Within r²SCAN, Ca2Y6SbSe7 (P63/mmc) is found to have a G-modulus of 42 GPa and an E of 105 GPa.